Q: What does r2SCAN give for LaPd3O4 (Pm-3n)?
A: The rigidity modulus is 45 GPa and the modulus of elasticity is 126 GPa.